DFT results

According to r²SCAN+rVV10, Ge in place of Al at the 180° domain wall on (21-30) in wurtzite AlN (an IDB* with a kink every 2½ cells, whose step moves those kinks, charge +1, one defect per 82 Å² of wall) has a d_min(Ge) at the lowest-energy domain-wall site of 1.85 Å, a net Bader charge of Ge at its preferred position at the wall of 2.11 e, a shortest Ge bond length in the preferred domain of 1.87 Å and a Bader charge on Ge in the energetically favored domain of 2.08 e.